DFT results

Ag<sub>9</sub>Li (P4/mmm, No. 123) by PET-OMat-S (machine-learned potential) → modulus of rigidity (Hill average) 20.63 GPa, VRH-averaged elastic modulus E 56.43 GPa, C11 107.4 GPa, C12 49.83 GPa, C13 65.59 GPa, C33 72.98 GPa
Ge<sub>2</sub>SeS (Cm, No. 8) by rVV10 (remark: doubtful: it relaxed to a cell whose proportions differ from the given one's by over 8%) → modulus of rigidity (Hill average) 18.53 GPa, VRH-averaged elastic modulus E 46.43 GPa, highest Γ-point phonon frequency of the simulation cell 293.2 cm^-1, ΔE<sub>mix</sub> vs. R-3m GeSe and R-3m GeS 1.443 meV/atom, ν<sub>H</sub> 0.253
Rb<sub>4</sub>Pd<sub>2</sub>SeS<sub>3</sub> (Cm, No. 8) by HSE → modulus of rigidity (Hill average) 16.01 GPa, VRH-averaged elastic modulus E 41.25 GPa, highest Γ-point phonon frequency of the simulation cell 318.3 cm^-1, ΔE<sub>mix</sub> vs. Immm Rb<sub>2</sub>PdS<sub>2</sub> and Immm Rb<sub>2</sub>PdSe<sub>2</sub> 4.193 meV/atom, ν<sub>H</sub> 0.288, v<sub>L</sub> (polycrystal) 3.490 km s⁻¹
AcZn<sub>2</sub>VN<sub>4</sub> (I-42m, No. 121) by MACE-MPA-0+D3(BJ) (machine-learned potential) → modulus of rigidity (Hill average) 55.71 GPa, VRH-averaged elastic modulus E 147.7 GPa, C11 251.5 GPa, C12 129.4 GPa, C13 103.4 GPa, C33 153.7 GPa
BaSrPd<sub>2</sub>Si<sub>2</sub>Ge<sub>4</sub> (Amm2, No. 38) by SevenNet-0 (machine-learned potential) → modulus of rigidity (Hill average) 15.78 GPa, VRH-averaged elastic modulus E 44.20 GPa, highest Γ-point phonon frequency of the simulation cell 318.9 cm^-1, ΔE<sub>mix</sub> vs. I4mm BaPdSiGe<sub>2</sub> and I4mm SrPdSiGe<sub>2</sub> 1.269 meV/atom, ν<sub>H</sub> 0.401, v<sub>L</sub> (polycrystal) 3.908 km s⁻¹
RbNaAuBi (Ama2) by GGA-PBEsol → modulus of rigidity (Hill average) 6.29 GPa, VRH-averaged elastic modulus E 16.92 GPa, ν<sub>H</sub> 0.345, v<sub>L</sub> (polycrystal) 2.020 km s⁻¹, polycrystalline shear wave velocity 0.982 km s⁻¹
MgCd<sub>2</sub>ZnSTe<sub>3</sub> (Amm2, No. 38) by PET-OMat-S (machine-learned potential) → modulus of rigidity (Hill average) 14.34 GPa, VRH-averaged elastic modulus E 38.22 GPa, ν<sub>H</sub> 0.333, v<sub>L</sub> (polycrystal) 3.447 km s⁻¹, polycrystalline shear wave velocity 1.727 km s⁻¹, Debye temperature from elastic constants 182.6 K
Hg<sub>3</sub>STe<sub>2</sub> (Imm2, No. 44) by BEEF-vdW → modulus of rigidity (Hill average) 11.19 GPa, VRH-averaged elastic modulus E 30.12 GPa, ν<sub>H</sub> 0.346, v<sub>L</sub> (polycrystal) 2.586 km s⁻¹, polycrystalline shear wave velocity 1.254 km s⁻¹, Debye temperature from elastic constants 128.8 K